Calculated properties

With HSE, we obtain for an O vacancy near an interface of the HfO₂/SiO₂/Si(110) stack (1.6 Å into the amorphous SiO2 from interface 2, the first interface of SiO2 with HfO2, at a site bonded to 2 Si) (remark: one site in one model; one charge is only metastable; not converged with the cell's size; this method missed its lab check) a transition level above valence band of Si (+2/0) of -0.93 eV, a transition level below conduction band of Si (+2/0) of 2.05 eV, a transition level above valence band of amorphous SiO2 (+2/0) of 2.73 eV, a transition level below conduction band of amorphous SiO2 (+2/0) of 4.74 eV, a transition level above valence band of amorphous HfO2 (+2/0) of 1.93 eV and a transition level below conduction band of amorphous HfO2 (+2/0) of 3.63 eV.

Calculations on interstitial H near the interface of SiO2 on Si(001) under 1.5% biaxial compression (5.7 Å into the amorphous SiO2 from interface 1, bonded to 1 O at charge +1, bonded to 1 Si at charge -1) with TASK (remark: one site in one model; one charge is only metastable; the same calculation in HSE06 missed its lab check) yield a transition level above valence band of Si (+1/0) of 1.16 eV and a transition level above valence band of Si (0/-1) of -0.10 eV.